{"compound": "InGaP₂N₄O₂", "space_group": "No. 1", "method": "WC", "hole mass (harmonic mean over directions) [m_e]": 1.767}
{"compound": "WMo₃Te₆S₂", "space_group": "No. 6", "method": "rev-vdW-DF2", "hole mass (harmonic mean over directions) [m_e]": 1.815, "energy of mixing from WMo3Te8 and WMo3S8 in the Pmm2 structure [meV/atom]": 31.82}
{"compound": "ordered Hg₀.₂Zn₀.₈S", "space_group": "No. 160", "method": "DFT-PBEsol", "hole mass (harmonic mean over directions) [m_e]": 0.433}
{"compound": "NaLiTaNbO6", "space_group": "R3", "method": "DFT (r2SCAN)", "remark": "doubtful", "hole mass (harmonic mean over directions) [m_e]": 2.435}